| crystal | space group | system | theory | remark | result |
|---|---|---|---|---|---|
| Ge | - | C–Bi complex (CGe–BiGe), using measured cell parameters, net charge -1 | DFT-r2SCAN | such values missed their lab check; one k-point can split like atoms by about 0.3 eV | Ge 2p core-electron binding energy shift ΔCEBE referenced to defect-free bulk (initial-state model, mean of 2 atoms at a distance of 4.7 Å from the defect centre) -0.32 eV; defect-induced change in the 2p binding energy of one germanium atom 4.9 Å from the center of the defect (initial-state model, relative to the perfect crystal) -0.21 eV; defect-induced change in the 2p binding energy of one germanium atom 5.4 Å from the center of the defect (initial-state model, relative to the perfect crystal) -0.21 eV |
| monoclinic HfO2 | P2_1/c, No. 14 | Hf-site Nb (NbHf), global-minimum configuration found for each charge state | DD-r2SCAN | not checked against measurements | relaxation volume ΔV_rel of the +1 charge state, Fermi energy at the valence band edge -4.5 Å3; relaxation volume for q = +1, EF at the CBM -3.2 Å3; formation energy shift per percent of tensile biaxial (001) strain, q = +1, at EF = EV 100 meV/%; strain derivative of the defect formation energy under uniaxial tension along [100], charge state +1, Fermi level at the VBM 67 meV/% |
| substitutional carbon (C_O) near the interface in an amorphous SiO2-on-InGaZnO4 stack, both layers amorphous | - | a-InGaZnO4 side of interface 2, d = 2.2 Å | DFT-r2SCAN | one site in one model; one charge is only metastable; the glass itself may hold the carrier; includes a wider rearrangement of the stack; an unsure charge correction; the same calculation in HSE06 missed its lab check | ε(+6/+4) − E_VBM, a-InGaZnO4 2.50 eV; ε(+6/+2) − E_VBM, a-InGaZnO4 2.05 eV |
| amorphous GeS2 | - | reaction S-S + NH3 → S-NH2 + H-S of one molecule with one S-S bond, at one 2.06 Å bond picked as typical, with the attacked S bonded to 1 S and 1 Ge, and the leaving S to 1 S and 1 Ge at an angle of 94° to the bond | PBE0-D3(BJ) on r2SCAN+rVV10 geometries | a learned potential made the glass; the highest of 2 saddles | calculated Eg(Γ) at the transition state 2.31 eV |
| thermal ALD of Cu on Cu(111) from Cu(hfac)(cod), then HI, then H2 | - | doses: 10 Pa for 2 s then 100 Pa for 10 s then 100 Pa for 10 s, with 5 s purges, cod: 1,5-cyclooctadiene, hfac: hexafluoroacetylacetonate | a mean-field microkinetic model on rev-vdW-DF2 (worse than guessing on published processes) | this model missed its lab check; the precursor already loosens a ligand as it lands; the model has no sink for the precursor's carbon, so any that stays limits growth; by-products leave only because the model's crowding weakens their binding; self-limited growth, with solid C favoured; not yet steady | net Cu gain per ALD cycle at a substrate temperature of 200 °C 1.0 atoms/nm² |
| clean Mo(110) surface | - | C atom (bonded to H and 2 C, and to 2 Mo of the surface; one of 3 alike) of intact adsorbed MgCp2, areal coverage of 0.89 per square nanometer | r2SCAN on r2SCAN+rVV10 geometries | partly dissociated, with a bond stretched by over 18% | atoms-in-molecules (AIM) charge on C in the ground state -0.32 e; Q_Bader of C (final state, incl. core-hole charge) -1.17 e; screening electrons gained by the adsorbate with the core hole (Bader count, which overstates charge transfer) 0.86; max–min spread in initial-state C 1s chemical shifts among like atoms 0.14 eV |
| bilayer of SnSSe (S-Sn-Se from the bottom) on SnSSe (Se-Sn-S from the bottom) midway between AcB CbA and AcB AcB stacking | - | sites labeled bottom to top, uppercase for anions and lowercase for cations | r2SCAN+rVV10 | not checked against measurements | E − E(AcB CbA) 10.92 meV per unit cell; interlayer gap Δz between the interfacial atomic planes 3.173 Å |
| monoclinic Ga2O3 | - | H–S complex (H_i–S_O), 3-fold Ga-coordinated O site, mean distance 1.91 Å, total magnetic moment 0 μB for q = +3 and 1 μB for q = +2 | DFT-HSE06 | one charge is never the lowest (negative U); the pair isn't bound at some charges | triple donor level (2+/3+) above Ev 1.86 eV; triple donor level (2+/3+) below Ec 2.35 eV |
| added Zn atom in a-Hf41Si11N48 | - | largest-void insertion with ionic relaxation, mean of the per-site values | DFT-r2SCAN | a learned potential made the glass | Bader charge of Zn at the saddle point of the lowest-barrier hop -0.05 e; Bader volume of Zn at the saddle point of the lowest-barrier hop 17.9 Å3; on-site magnetic moment of zinc at the saddle point of the lowest-activation-energy hop 0 μ_B; nearest-neighbor distance of Zn at the saddle point of the lowest-barrier hop 2.02 Å |
| Cl* on Si-terminated CoSi2(111) with I preadsorbed at a coverage of 6.3 nm⁻² | - | cell cross-section 1.12 nm^2 | rev-vdW-DF2 | the layer has a lower arrangement that the search missed | shortest adsorbate-to-substrate Cl–Si bond distance 2.16 Å; shortest adsorbate-to-substrate Cl–Co bond distance 2.40 Å |
| OH/H-terminated Si0.5Ge0.5(100) (OH on Si and H on Ge of each dimer, alternating sides along the row) | - | surface O atom (bonded to H and Si, and to Zn of the adsorbate; 0.1 Å below the adsorbate-free surface's top heavy atom) beside reacted ZnEt2 (split into C2H5Zn (on Ge and O) and C2H5 (on Si)), areal coverage of 0.82 per square nanometer | r2SCAN ΔSCF on r2SCAN+rVV10 geometries | its lab check passed, but had no case like this; one random arrangement of the alloy; other products may be lower | O 1s binding energy (referenced to the vacuum level of the adsorbate-free surface, calibrated to one measured line) 537.11 eV |
| HfZrO4 | Pc | C on O's site next to Ga on Hf's site, polar orthorhombic phase, Hf and Zr in alternate (001) planes, charge 0, spin 1/2, on the O site with 2 Hf and 1 Zr at a mean 2.11 Å, about C1 symmetry, nucleus: Zr with 7 O at 2.03 to 2.83 Å and 1 C at 2.31 Å, 2.31 Å from the atom with the most spin | PBEsol on HSE06 geometries | this charge is never the stable one | e²qQ/h (⁹¹Zr) 23.1 MHz; spin density integrated over the atom's Voronoi cell 0.005 electrons |